Computed values

| Crystal | Symmetry | System | Functional | Remark | Result |
|---|---|---|---|---|---|
| Hf$_{0.5}$Zr$_{0.5}$O$_{2}$ on SiO$_{2}$/Si(001) | - | O atom (bonded to 2 Si at 1.63 to 1.65 Å with an angle of 166°; 4.7 Å from the defect's centre; 2.6 Å into the amorphous SiO2 from the Si/SiO2 interface at the channel's lower face) at an O vacancy (charge 0; 0.9 Å into the amorphous Hf0.5Zr0.5O2 from the SiO2/Hf0.5Zr0.5O2 interface nearest the channel's lower face) in a stack | HSE06 ΔSCF | atoms' shifts narrowly missed their lab check; one small model of the interface | O 1s core-level shift relative to the same atom in the defect-free structure -0.22 eV |
| F⁻ attack on a SiF$_{3}$-OSiH$_{3}$ cluster representing SiO$_{2}$ with Si–O bond rupture in aqueous medium | - | 6 additional explicit H₂O, etchant at 1 mol L⁻¹, associative reaction path | ωB97M-V/SMD//B3LYP-D4 | this method missed its lab check | product-complex free energy at 25 °C, referenced to the free reactants -33.4 kJ mol⁻¹ |
| amorphous In-Ga-O with In:Ga = 3:1 | - | In atom (bonded to 6 O at 2.12 to 2.26 Å), pristine, quenched model 5 | HSE06 on r2SCAN geometries | such values missed their lab check, which had only other elements; a learned potential made the glass | ¹¹⁵In quadrupolar coupling constant C_Q -180 MHz |
| amorphous In-Ga oxide (In:Ga = 2:1) | - | O atom (bonded to 3 In and 1 Ga; 2.92 Å from the defect) at an O vacancy (charge 0; the missing O was bonded to 1 In and 2 Ga; nearest metals Ga at 1.7 Å, Ga at 2.0 Å, In at 2.4 Å, In at 2.9 Å and Ga at 3.7 Å) | HSE06 on r2SCAN geometries | such values missed their lab check; a learned potential made the glass; it may ionize in a larger cell | C_Q(¹⁷O) 3.40 MHz |
| orthorhombic hafnium(IV) oxide | Pca2$_{1}$ | H in an interstitial position adjacent to H in an interstitial position (H$_{i}$–H$_{i}$), charge -2, C1 symmetry, atom: the defect's H with the longer distance to its nearest Hf, with 3 Hf, 1 H and 4 O as neighbours | DFT (r2SCAN) | - | Einstein wavenumber ν̃_E in the stiffest direction with the remaining atoms held fixed 1619 1/cm; middle principal Einstein frequency of the atom with the rest of the lattice held fixed 1378 1/cm; Einstein-oscillator wavenumber ν̃_E for one atom vibrating along its axis of smallest force constant in an otherwise rigid lattice 1014 1/cm |
| a-SiO$_{2}$ terminated by OH at an areal density of 4.1 nm⁻² | - | band of the Si-O stretch of OH bonded to Si (the 2nd highest in wavenumber of 3 such; one mode per cell) at the reacting site after the step (O)2Hf(NEtMe)2* + H2O → (O)2Hf(NEtMe)(OH)* + HNEtMe (earlier: Hf(NEtMe)4 binds at O-H and loses NEtMe as HNEtMe, then the grafted group loses NEtMe as HNEtMe to another O-H), computational cell 1.5 nm² in area | rev-vdW-DF2 | not checked against measurements; one small patch, and a learned potential made the glass; the product may have lower forms | out-of-plane IR intensity per cell 53 km/mol |
| an O vacancy near the interface of SiO2 on Si(001) (model 3) | - | 5.7 Å into the amorphous SiO2 from interface 1, total charge +1, reaction: Si-H-Si → Si-Si + H on a nearby anion | r2SCAN + transition-state theory with a kT/h prefactor | one path at one site in one model; not checked against measurements | log10 of the ZPE-corrected forward rate constant in s⁻¹ at 125 °C -18.0; log10 of the ZPE-corrected forward rate constant in s⁻¹ at 400 °C -5.1; log10(k$_{rev}$/s⁻¹) with zero-point energy correction at 125 °C -7.6; log10(k$_{rev}$/s⁻¹) with zero-point energy correction at 400 °C 1.0 |
| Ga$_{2}$O$_{3}$ glass | - | reaction Ga-O + HF → Ga-F + H-O of one molecule with one Ga-O bond, a single typical 1.9 Å bond between the attacked Ga (bound to 4 O) and the leaving O (bound to 3 Ga, angles to the bond 101° and 137°) | PBE0-D3(BJ) on r2SCAN+rVV10 geometries | a learned potential made the glass | computed E$_{g}$(Γ) before the molecule arrives 4.52 eV |
| an O vacancy near the interface of amorphous Al2O3 on β-Ga2O3(-201) | - | 1.1 Å into the β-Ga2O3 from interface 1, at a site bonded to 3 Ga | TASK | one site in one model; a metastable level in HSE06; not converged with the cell's size; the same calculation in HSE06 missed its lab check | (+2/+1) charge transition level above the VBM of β-Ga$_{2}$O$_{3}$ 1.89 eV |
| antipolar orthorhombic (Pbca) Hf0.5Zr0.5O2 with Y on 12.5% of the cation sites and compensating vacancies on 3.12% of the O sites | - | clamped to the polar phase's (111) plane at +2% biaxial strain, in its own lowest orientation, one quasi-random Hf14Zr14Y4O62 cell | HSE06 on r2SCAN+rVV10 geometries | not checked against measurements; the polar phase is strongly distorted | film energy relative to the polar orthorhombic phase (Pca2_1) film -7.0 meV per formula unit |
| Ti2AlC | P63/mmc | Bi migration by the vacancy mechanism, on Al's site, paired with a vacancy of Al | optB86b-vdW on r2SCAN geometries | the same calculation in r2SCAN missed its lab check; diffusion in real samples may be far faster | diffusion activation energy at the equilibrium vacancy concentration, bulk Al reference 3.57 eV |
| ZrO$_{2}$, polar orthorhombic phase (Pca21) | - | film orientation (101), biaxial strain -1%, switching mode uniform, path via tetragonal | DFT (r2SCAN) | the same calculation in r2SCAN+rVV10 missed its lab check; real films switch at far lower fields | forward intrinsic coercive field (maximum-slope estimate from the switching path) 10.3 MV/cm; intrinsic coercive field from the maximum slope of the switching path, backward 10.3 MV/cm |
| amorphous Ga-Zn-O with Ga:Zn = 5:1 | - | Ga atom (neighbours O at 1.88, 1.92, 2.00, 2.01 and 2.03 Å; nearest metal Ga at 2.85 Å; 4.36 Å from the defect) at an O vacancy with two H 2.3 and 2.4 Å away (charge +1; as H2; the missing O was bonded to 3 Ga; the metals nearest to the vacant site are Ga at 1.7 Å, Ga at 2.6 Å, Ga at 2.8 Å, Ga at 2.9 Å and Ga at 3.4 Å) | LAK on r2SCAN geometries | a learned potential made the glass; this form is never the stable one in HSE06 | s-orbital spin population in the atom's PAW sphere 0.004 electrons; p-orbital spin population in the atom's PAW sphere 0.003 electrons; d-projected spin population within the atomic PAW sphere 0.001 electrons |
| Si vacancy with added 3 H near the interface of SiO2 on 4H-SiC(11-20) | - | depth 2.3 Å in 4H-SiC, interface 1 | DFT (r2SCAN) | one site in one model; the defect moves or rebonds away from this site; its rebonding leaves an atom further out short of a bond; not checked against measurements | reaction energy ΔE for passivation with H$_{2}$ molecules as the atom reservoir (ΔE < 0 if exothermic, E$_{F}$ at midgap in 4H-SiC) -4.26 eV |
| antiparallel bilayer CdI$_{2}$-type ZnCl$_{2}$ on GaS, AbbA BaC stacking | - | stacking sequence read from the bottom up, capital letters denote anions, lattice-matched by strain | HSE06 on r2SCAN+rVV10 geometries | not checked against measurements | computed band gap 3.28 eV |
| orthorhombic zirconium disilicide | Cmcm | Mo in an interstitial position (Mo$_{i}$) | DFT (r2SCAN) | - | Mo Bader charge -0.59 e; local magnetic moment on Mo 0 μB; relaxation volume 23.8 Å^3; shortest Mo-Si interatomic distance 2.34 Å; shortest Mo-Zr interatomic distance 2.91 Å |